Simulation summary

Within r²SCAN+rVV10//rev-vdW-DF2, the (011) surface of RhSi [Pnma] (outer planes as cut: Rh2/Rh2/Si2/Si2 at depths of 0.0/0.3/1.0/2.1 Å, axes: 5.6 × 3.1 × 6.4 Å) (remark: not checked against measurements) is found to have a γ<sub>surf</sub> (at mid-range chemical potentials) of 3.10 J/m^2.

Within r²SCAN+rVV10, an unsupported 8-cation-layer HfO<sub>2</sub> (001) slab cleaved from the monoclinic P21/c phase (O → 2 F substitution, 2 per 26 Å² on each side) (remark: not checked against measurements) is found to have a γ<sub>surf</sub> (mean of both faces, relative to the crystal and free HF and H2O at 0 K) of -0.94 J/m^2, a relative energy (references: monoclinic P21/c bulk, free HF and free H<sub>2</sub>O, 0 K) of -193.5 meV per cation, a ΔE<sub>rxn</sub> per O exchanged for 2 F (clean-slab reference, HF consumed, H<sub>2</sub>O formed, negative if favored) of -2.452 eV, a magnitude of the vacuum potential step across the slab of 0.00 eV and a shift in bulk-based ionization potential from the bare-slab value (averaged over both surfaces) of 1.73 eV.

an unsupported 6-cation-layer ZrO<sub>2</sub> (001) slab cleaved from the monoclinic P21/c phase (O → 2 F substitution, 2 per 27 Å² on each side) was studied in HSE06 on r²SCAN+rVV10 geometries (remark: not checked against measurements), where its γ<sub>surf</sub> (mean of both faces, relative to the crystal and free HF and H2O at 0 K) equals -0.97 J/m^2, its relative energy (references: monoclinic P21/c bulk, free HF and free H<sub>2</sub>O, 0 K) equals -271.9 meV per cation, its ΔE<sub>rxn</sub> per O exchanged for 2 F (clean-slab reference, HF consumed, H<sub>2</sub>O formed, negative if favored) equals -2.053 eV, its magnitude of the vacuum potential step across the slab equals 0.00 eV and its shift in bulk-based ionization potential from the bare-slab value (averaged over both surfaces) equals 1.84 eV.

Within RPBE//rev-vdW-DF2, the (211) surface of Mo3Al [Pm-3n] (outer planes as cut: Al2Mo2/Mo2/Mo2/Al2Mo2 at depths of 0.0/0.5/1.5/2.0 Å) (remark: not checked against measurements) is found to have a γ<sub>surf</sub> (at mid-range chemical potentials) of 2.80 J/m^2.

Within r²SCAN+rVV10, an unsupported 6-cation-layer (011) slab cleaved from ferroelectric o-Hf<sub>0.5</sub>Zr<sub>0.5</sub>O<sub>2</sub> (Pca21) (c as the polar axis, Hf layers alternating with Zr layers, 37 Å² surface cell with 3 H<sub>2</sub>O added to each side and 1 H⁺ removed from the positive side and placed on the negative side) (remark: not checked against measurements) is found to have a γ<sub>surf</sub> (mean of both faces, relative to the crystal and free H2O at 0 K) of -0.10 J/m^2, an energy with respect to the bulk monoclinic (P21/c) phase and isolated H<sub>2</sub>O at 0 K of 0.5 meV per cation, a ΔE<sub>bulk</sub> of the parent phase relative to the m-phase (P21/c) of 38.7 meV per cation and a H<sub>2</sub>O adsorption energy per cell relative to the bare film (negative = favorable) of -10.339 eV.

Within PBEsol on r²SCAN+rVV10 geometries, a freestanding Ga<sub>2</sub>O<sub>3</sub> membrane with (100) faces and 6 cation layers, taken from the β polymorph (C2/m) (Miller indices referred to a 12.2 × 3.0 × 5.8 Å cell, under +2% biaxial strain, clean surfaces) (remark: not checked against measurements) is found to have a γ<sub>surf</sub> (mean of both faces, relative to the equally strained crystal) of 0.67 J/m^2, an energy relative to the bulk β (C2/m) phase without strain of 142.4 meV per cation, an energy of the equally strained crystal that it was cut from relative to the bulk β (C2/m) phase without strain of 13.6 meV per cation and a magnitude of the vacuum potential step across the slab of 0.00 eV.

a free-standing (110) film of 8 cation layers cut from cubic (fluorite, Fm-3m) CeO2 (with 1 × (O replaced by 2 Cl) on each face per 42 Å² cell) was studied in PBEsol on r²SCAN+rVV10 geometries (remark: not checked against measurements), where its γ<sub>surf</sub> (mean of both faces, relative to the crystal and free HCl and H2O at 0 K) equals 0.41 J/m^2, its energy relative to the bulk cubic (fluorite, Fm-3m) phase and free HCl and H2O at 0 K equals 133.4 meV per cation, its ΔE<sub>rxn</sub> per O exchanged for 2 Cl (clean-slab reference, HCl consumed, H<sub>2</sub>O formed, negative if favored) equals -1.933 eV and its magnitude of the vacuum potential step across the slab equals 0.00 eV.

Within rev-vdW-DF2, the (211) IrAl surface [#221] (remark: not checked against measurements) is found to have a γ<sub>surf</sub> of 2.35 J/m^2.

Within optB88-vdW//rev-vdW-DF2, the (011) hafnium monosilicide surface [#62] (outer planes as cut: Hf2/Si2/Si2/Hf2 at depths of 0.0/0.8/1.5/2.3 Å, axes: 6.9 × 3.8 × 5.2 Å) (remark: not checked against measurements) is found to have a γ<sub>surf</sub> of 2.24 J/m^2.

The (6 -1 1) free surface of ruthenium monoaluminide [#221] (unreconstructed, vicinal to Al-ended (100), lowest-energy edge termination in PBEsol at midway chemical potentials, whose least coordinated atom is Al with 6 neighbours, stoichiometric) was studied in RPBE on rescaled PBEsol geometries (remark: not checked against measurements), where its γ<sub>surf</sub> (chemical potentials midway between the pure elements' limits) equals 1.44 J/m^2.

The (5 5 -2) surface of W [Im-3m] (unreconstructed, vicinal to (110)) was studied in r²SCAN+rVV10 on rescaled PBEsol geometries (remark: not checked against measurements), where its γ<sub>surf</sub> equals 4.20 J/m^2.

Within one-shot HSE06 on r²SCAN+rVV10 orbitals and geometries, a freestanding (110)-oriented film of rocksalt MgO (Fm-3m, 10 cation layers thick) (2×2 periodicity, peroxide formed by adding 2 O to each face per 50 Å² cell) (remark: not checked against measurements) is found to have a γ<sub>surf</sub> (mean of both faces, relative to the crystal and free O2 at 0 K) of 2.21 J/m^2, an energy relative to the bulk rock salt (Fm-3m) phase and free O2 at 0 K of 342.4 meV per cation, an oxygen adsorption energy E<sub>ads</sub> per adatom in the peroxo configuration, with respect to the clean film and O<sub>2</sub> (exothermic if negative) of -0.305 eV and a shift in bulk-based ionization potential from the bare-slab value (averaged over both surfaces) of 0.21 eV.

a free-standing (0001) film of 8 cation layers cut from α (corundum, R-3c) Al2O3 (indexed on a 4.8 × 4.8 × 13.0 Å cell, with 3 H2O taken up on each face per 20 Å² cell) was studied in LDA on r²SCAN+rVV10 geometries (remark: the same calculation in r2SCAN+rVV10 missed its lab check), where its γ<sub>surf</sub> (mean of both faces, relative to the crystal and free H2O at 0 K) equals -1.58 J/m^2 and its binding energy per adsorbed H<sub>2</sub>O relative to the pristine film (negative for favorable binding) equals -1.464 eV.

a free-standing (101) film of 4 cation layers cut from anatase (I41/amd) TiO2 (2×1 cell, with 4 HF taken up on each face per 39 Å² cell) was studied in r²SCAN+rVV10 (remark: not checked against measurements), where its γ<sub>surf</sub> (mean of both faces, relative to the crystal and free HF at 0 K) equals -1.04 J/m^2 and its binding energy per adsorbed HF relative to the pristine film (negative for favorable binding) equals -1.135 eV.

Within r²SCAN+rVV10 on rescaled PBEsol geometries, the (7 -1 1) free surface of aluminium [#225] (non-reconstructed, misoriented from the (100) plane) (remark: not checked against measurements) is found to have a γ<sub>surf</sub> of 1.30 J/m^2.

The (0001) surface of TaSi2 [P6422] was studied in optB88-vdW//rev-vdW-DF2 (remark: not checked against measurements), where its γ<sub>surf</sub> equals 2.39 J/m^2.

Within optB88-vdW//rev-vdW-DF2, the (101) tungsten silicide surface [#139] (outer planes as cut: W/Si/Si/W at depths of 0.0/1.0/2.0/3.0 Å, axes: 3.2 × 3.2 × 7.9 Å) (remark: not checked against measurements) is found to have a γ<sub>surf</sub> (at mid-range chemical potentials) of 3.85 J/m^2.

Within r²SCAN+rVV10, a free-standing (101) film of 6 cation layers cut from rutile (P42/mnm) GeO2 (2×1 cell, with 1 NH3 taken up on each face per 46 Å² cell) (remark: not checked against measurements) is found to have a γ<sub>surf</sub> (mean of both faces, relative to the crystal and free NH3 at 0 K) of 1.39 J/m^2, a formation energy from bulk rutile (P42/mnm) and free NH<sub>3</sub> molecules at 0 K of 335.4 meV per cation and a binding energy per adsorbed NH<sub>3</sub> relative to the pristine film (negative for favorable binding) of -1.944 eV.

the (557) copper surface [#225] (non-reconstructed, misoriented from the (111) plane) was studied in r²SCAN+rVV10 on rescaled PBEsol geometries (remark: not checked against measurements), where its γ<sub>surf</sub> equals 1.97 J/m^2. Experiment gives Cu (Fm-3m) a mean surface energy of 1.78 J/m².

the (10-11) vanadium disilicide surface [#180] (outer planes as cut: Si/VSi/V/VSi at depths of 0.0/0.5/1.1/1.7 Å) was studied in rev-vdW-DF2 (remark: not checked against measurements), where its γ<sub>surf</sub> (at mid-range chemical potentials) equals 2.44 J/m^2, its γ<sub>surf</sub> (Si-poor limit) equals 2.36 J/m^2 and its γ<sub>surf</sub> (Si-rich limit) equals 2.51 J/m^2.

Within RPBE on rescaled PBEsol geometries, the (401) elemental rhodium surface [#225] (non-reconstructed, misoriented from the (100) plane) (remark: not checked against measurements) is found to have a γ<sub>surf</sub> of 2.27 J/m^2.